DFT results

With HSE06 hybrid DFT, we obtain for O-deficient site (V_O) with added N close to the a-SiO2/a-InGaZnO4 interface (1.6 Å from interface 1 on the amorphous SiO2 side) (remark: one site in one model) a net magnetic moment (spin only) in charge state -1 of 0.00 Bohr magnetons, a minimum bond length at the N atom (N–Si bond), charge state -1 of 1.658 Å and an IAO charge of the N atom, charge state -1 of -1.31 e.

Calculations on Br* on Al-terminated Al3Ti(110) (* = surface-bound atom) with rev-vdW-DF2 yield a nearest surface Al distance from adsorbate Br of 2.56 Å.